Simulation summary

Formula & Symmetry & System & Functional & Remark & Result \\
\hline
beta-Ga$_{2}$O$_{3}$ & - & Be$_\text{Ga}$–F$_\text{O}$, charge +1, spin 1/2, on the Ga site with 4 O at a mean 1.84 Å and the O site with 3 Ga at a mean 1.91 Å, about C1 symmetry, nucleus: Ga with 4 O at 1.82 to 1.87 Å, 3.38 Å from the atom with the most spin & HSE06 & - & e²qQ/h for ⁶⁹Ga 21.0 MHz; EFG asymmetry parameter η 0.85; N↑ − N↓ in the atom's Voronoi cell -0.002 electrons; s-projected spin magnetization within the atom's PAW sphere -0.001 electrons; atomic p spin population ρ$_{p}$ (PAW sphere) -0.002 electrons; d-projected spin magnetization within the atom's PAW sphere 0.001 electrons \\
wurtzite GaN & P63mc & In on Ga's site next to interstitial F, charge 0, spin 1/2, about C1 symmetry, nucleus: Ga with 4 N at 1.93 to 1.95 Å, 4.54 Å from the atom with the most spin & r²SCAN on HSE06 geometries & this charge is never the stable one & e²qQ/h for ⁶⁹Ga 3.84 MHz; N↑ − N↓ in the atom's Voronoi cell 0.006 electrons \\